Computed values

Formula & Space group & Case & Theory & Result \\
\hline
CsScMnI6 & P312 & -1.5% biaxial strain in the (0001) plane & WC & total magnetic moment per atom 0.56 μB/atom \\
Hf3TaSiGe & C2 & - & GGA-PBEsol & cell volume per atom 17.8 Å^3/atom \\
phosphorus oxybromide (POBr3) & Pmn21 & - & r²SCAN+D3(BJ) & computed E_gap 3.76 eV \\
silver indium antimonide (AgInSb) & R3m & - & r²SCAN+rVV10 & density of electronic states g(E) within roughly 0.2 eV on either side of the Fermi level 0.367 states/eV per atom; ⟨v_F⟩ 11.05 10⁵ m/s \\